Computed values

A neutral Ni vacancy (next to 6 Fe and 6 Ni) in Fe3PtNi4 (R-3m) (32-atom cell) was studied in r2SCAN meta-GGA, where its mean outward relaxation of the nearest neighbours around the defect equals -0.009 angstrom and its largest host-atom relaxation distance equals 0.049 angstrom.
A neutral Ga vacancy in Mg3GaAlN4 (Cc) (36-atom cell) was studied in DFT (PBEsol), where its mean outward relaxation of the nearest neighbours around the defect equals 0.158 angstrom and its largest host-atom relaxation distance equals 0.570 angstrom.
A neutral Sn vacancy (V_Sn) (site 1 of 4) in SnSi2 (Pm) (supercell size: 24 atoms) was studied in r2SCAN meta-GGA (remark: doubtful: a label or description may not fit the structure that was computed), where its mean outward relaxation of the nearest neighbours around the defect equals -0.831 angstrom.
Within r2SCAN meta-GGA, a neutral Ta vacancy (V_Ta) in TaNb5As3P3 (Imm2) (supercell size: 48 atoms) is found to have a mean outward relaxation of the nearest neighbours around the defect of -0.048 angstrom and a largest host-atom relaxation distance of 0.074 angstrom.